[r²SCAN+rVV10] KZrPS₅ (No. 12): nearest neighbours (P–S) = 1.98 Å, nearest neighbours (Zr–S) = 2.43 Å, nearest neighbours (K–S) = 3.17 Å
[DFT-r2SCAN] Y₃BC₃ (No. 63): nearest neighbours (B–C) = 1.45 Å, nearest neighbours (Y–C) = 2.35 Å
[DFT-r2SCAN] TlMnSeF₂ (No. 123): nearest neighbours (Mn–F) = 2.05 Å, nearest neighbours (Mn–Se) = 2.75 Å, nearest neighbours (Tl–Se) = 2.90 Å
[DFT-r2SCAN] intermetallic BaPd₂Sn₂ (No. 11): nearest neighbours (Pd–Sn) = 2.68 Å, nearest neighbours (Ba–Pd) = 3.26 Å
[r²SCAN+rVV10] TlAgMgCl₄ (thallium silver magnesium chloride) (No. 11): nearest neighbours (Mg–Cl) = 2.31 Å, nearest neighbours (Ag–Cl) = 2.56 Å, nearest neighbours (Tl–Cl) = 3.12 Å
[DFT-r2SCAN] Ag2Cr2TiSe6 (P-31m): nearest neighbours (Ti–Se) = 2.56 Å, nearest neighbours (Cr–Se) = 2.57 Å, nearest neighbours (Ag–Se) = 2.83 Å
[r²SCAN+rVV10] Ag₂SnSiTe₄ (No. 42): nearest neighbours (Si–Te) = 2.49 Å, nearest neighbours (Ag–Te) = 2.80 Å, nearest neighbours (Sn–Te) = 2.99 Å
[r²SCAN+rVV10] CO₂ (No. 136): nearest neighbours (C–O) = 1.16 Å
[DFT-r2SCAN] L12 NaPb₃: nearest neighbours (Na–Pb) = 3.46 Å
[r²SCAN+U+rVV10] CsFeSbCl₆ (No. 5): nearest neighbours (Fe–Cl) = 2.48 Å, nearest neighbours (Sb–Cl) = 2.62 Å, nearest neighbours (Cs–Cl) = 3.43 Å
[DFT-r2SCAN] Ca₂Pd₂P (calcium palladium phosphide) (No. 71): nearest neighbours (Pd–P) = 2.53 Å, nearest neighbours (Ca–Pd) = 2.96 Å
[r²SCAN+rVV10] Ca3In2As4 (C2/c): nearest neighbours (In–As) = 2.61 Å, nearest neighbours (Ca–As) = 2.89 Å